DFT results

InCu$_3$Ag$_2$ in Cm, No. 8
functional: PBEsol
remark: without LO-TO splitting
highest Γ-point phonon frequency: 210 cm⁻¹

Al$_2$Ga$_2$NP$_3$ in R3m, No. 160
functional: SevenNet-0+D3(BJ) (machine-learned potential)
remark: without LO-TO splitting
highest Γ-point phonon frequency: 664 cm⁻¹

La$_3$Sb$_2$S in P-3m1, No. 164
functional: PET-OMat-S (machine-learned potential)
remark: without LO-TO splitting
highest Γ-point phonon frequency: 205 cm⁻¹

TlSbTeO$_6$ in P312, No. 149
functional: SevenNet-0 (machine-learned potential)
remark: without LO-TO splitting
highest Γ-point phonon frequency: 606 cm⁻¹

Ti$_8$N$_3$O$_2$ in C2/m, No. 12
functional: MACE-MPA-0 (machine-learned potential)
remark: without LO-TO splitting
highest Γ-point phonon frequency: 517 cm⁻¹

RhIr$_2$Cr in I-4m2, No. 119
functional: MACE-MPA-0 (machine-learned potential)
remark: without LO-TO splitting
highest Γ-point phonon frequency: 198 cm⁻¹

V$_2$CuF$_{12}$ in P-1, No. 2
functional: PET-OMat-S+D3(BJ) (machine-learned potential)
remark: without LO-TO splitting
highest Γ-point phonon frequency: 769 cm⁻¹

MoNbTaP$_3$ in Amm2, No. 38
functional: PET-MAD-S 1.6 (machine-learned potential)
remark: without LO-TO splitting
highest Γ-point phonon frequency: 384 cm⁻¹

AuPt$_3$Sb$_8$ in R-3, No. 148
functional: PET-OMat-S (machine-learned potential)
remark: without LO-TO splitting
highest Γ-point phonon frequency: 181 cm⁻¹

Al$_2$NiRh in Fm-3m, No. 225
functional: PBEsol
remark: without LO-TO splitting
highest Γ-point phonon frequency: 335 cm⁻¹

MoW$_2$Nb$_3$ in P4mm, No. 99
functional: PBEsol
remark: without LO-TO splitting
highest Γ-point phonon frequency: 258 cm⁻¹

GaCoMn in I4mm, No. 107
functional: r²SCAN
remark: without LO-TO splitting
highest Γ-point phonon frequency: 270 cm⁻¹

Ni$_4$Co$_4$Fe in I4/mmm, No. 139
functional: EAM (force field)
remark: without LO-TO splitting
highest Γ-point phonon frequency: 275 cm⁻¹

InTi$_2$ in Cmcm, No. 63
functional: PBEsol
remark: without LO-TO splitting
highest Γ-point phonon frequency: 268 cm⁻¹

LiZrPtGa in F-43m
functional: PBEsol
remark: without LO-TO splitting
highest Γ-point phonon frequency: 389 cm⁻¹

In$_2$Pd in I4/mcm, No. 140
functional: MACE-MPA-0 (machine-learned potential)
remark: without LO-TO splitting
highest Γ-point phonon frequency: 179 cm⁻¹